Computed values

RuCo2NiAl2 (P3m1), at 5 GPa by HSE => calculated band gap 0.0 eV